amorphous InGaZnO4 cooled from the melt at 270 K/ps, O atom (bonded to 2 In and 1 Ga; 3.45 Å from the defect) at interstitial H (charge +1; as a hydroxyl; nearest metals Zn at 2.6 Å, In at 2.6 Å, In at 2.7 Å, Ga at 3.4 Å and Ga at 3.4 Å); DFT (r2SCAN) (remark: such values missed their lab check; a learned potential made the glass); NQCC C_Q for ¹⁷O: 6.19 MHz; electric-field-gradient (EFG) asymmetry η: 0.29